DFT results

Compound	Symmetry	Case	Theory	Calculated E$_g$ [eV]
ordered Mg$_{0.8}$Zn$_{0.2}$O	#71	(010) in-plane biaxial strain of -3%	SCAN	4.43